{"formula": "RuO2", "sg": "P42/mnm", "case": "interstitial Ar, under 1 bar of Ar, if no compound forms", "xc": "r²SCAN", "remark": "not checked against measurements; run without spin, though r2SCAN would give the crystal moments; the small cell strains the interstitial, raising its energy", "log₁₀ solubility of Ar (Ar/host atomic ratio) at 100 °C": -124.5, "log₁₀ solubility of Ar (Ar/host atomic ratio) at 400 °C": -72.1, "log₁₀ solubility of Ar (Ar/host atomic ratio) at 800 °C": -47.8}